Crystal; Case; Functional; Remark; C_Q (e²qQ/h) of ¹⁷O [MHz]
a-InGaZnO₄ at a low density of 4.75 g/cm³; O atom (bonded to 2 In, 1 Ga and 1 Zn at 2.00 to 2.17 Å), defect-free, quenched sample 5; LAK on r²SCAN geometries; "such values missed their lab check; a learned potential made the glass"; 1.71